Formula & System & Functional & Remark & Energy of the heaped or upright form less the flat-lying form [eV] \\
\hline
3-atom Al cluster on θ-TaN(0001) with a full layer of NH in the sites of the next N & unreacted with the surface & RPBE & the same calculation in r2SCAN+rVV10 missed its lab check; an idealized termination & -0.49 \\